First-principles data

When A15 Ta3Ge is calculated with PBEsol, the magnetic moment is 0.00 μB per atom. We ran r²SCAN on Cu3ScS3 (space group R-3, no. 148) and found that its magnetic moment is 0.00 μB per atom. We ran r²SCAN on Tb3Cu3AlSi2 (space group Cmc21, no. 36) (remark: 4f moments left out) and found that its magnetic moment is 0.00 μB per atom. When Zr6Ge2Si9P (space group Cmcm, no. 63) is calculated with r²SCAN, the magnetic moment is 0.00 μB per atom. When CsZr2As3 (space group P-3m1, no. 164) is calculated with r²SCAN, the magnetic moment is 0.00 μB per atom. We ran r²SCAN on NaLi2Sc4Mo5Co2 (space group P4/mmm, no. 123) (remark: the magnetic order is undecided) and found that its magnetic moment is 0.05 μB per atom. When Sc3CO2 (space group C2/m, no. 12) is calculated with r²SCAN, the magnetic moment is 0.00 μB per atom. We ran r2SCAN+rVV10 on CrB-type YCo (space group Cmcm, no. 63) and found that its magnetic moment is 0.00 μB per atom. Experiment gives YCo (amorphous) a saturation moment per atom of 0.3 μB (film, 4.2 K). When Ni3Ga5GeSe12 (space group Cm, no. 8) is calculated with r2SCAN+rVV10 (remark: the magnetic order is undecided), the magnetic moment is 0.05 μB per atom. When Sr3IrO6 (space group R-3, no. 148) is calculated with r2SCAN+rVV10, the magnetic moment is 0.00 μB per atom. We ran r2SCAN+rVV10 on Cd3TeS2 (space group Fdd2) and found that its magnetic moment is 0.00 μB per atom. We ran r2SCAN+rVV10 on Tl2CuTaTe4 (space group C2/c, no. 15) and found that its magnetic moment is 0.00 μB per atom.